Computed values

Q: What does DFT-PBE give for Ga3AlN2As2 (P3m1) (under 5 GPa)?
A: The change in volume is -5.094 %.